Calculated properties

compound	symmetry	case	functional	γ_avg [J/m2]	mean surface stress (fxx + fyy)/2 (tension positive) [N/m]
cubic Ga₄Mo(100) surface	#229	terminated by 4 Ga, with Mo beneath and, on the other side, Mo-terminated, with 4 Ga beneath	r2SCAN	1.63	1.4
monoclinic Ti₅HfC₅(001) surface	#12	Ti-terminated, with TiC beneath and, on the other side, TiC-terminated, with C beneath	r2SCAN	2.60	0.5
skutterudite Co₂Ge₃S₃(011̄2) surface	-	terminated by half a layer of S, with Ge beneath and, on the other side, terminated by half a layer of S, with Ge₂S₂ beneath	r2SCAN	1.28	0.0
cubic Laves phase Co₂Hf(111) surface	-	Hf-terminated, with Co beneath and, on the other side, terminated by 3 Co, with Hf beneath	r2SCAN	2.70	1.6